Calculated properties

formula & system & functional & remark & intensity-weighted band centre (harmonic) [cm-1] \\
\hline
α-cristobalite SiO$_{2}$(101) surface with 4.9 NH$_{2}$/nm² & band of the rock of NH2 bonded to Si (mixed with the motion of the slab's own bonds; 3 modes per cell) at the reacting site before the step N-H* + Hf(NEtMe)4 → N-Hf(NEtMe)3* + HNEtMe, in-plane cell area of 1.6 nm² & rev-vdW-DF2 & such values missed their lab check in r2SCAN+rVV10; one of several forms of this termination & 908 \\